{"compound": "orthorhombic ThTcAl", "space_group": "Pnma", "method": "DFT (r2SCAN)", "Th 6d electron count per atom (filled states)": 2.9, "centroid of the occupied Th 6d PDOS (EF = 0) [eV]": -2.38, "Th 5f electron count per atom (filled states)": 0.6, "centroid of the occupied Th 5f PDOS (EF = 0) [eV]": -1.45, "Tc 4d electron count per atom (filled states)": 6.2, "centroid of the occupied Tc 4d PDOS (EF = 0) [eV]": -1.93}